First-principles data

- AgTlInAlF6 (space group F-43m): AM05 volume 15.4 Å³/atom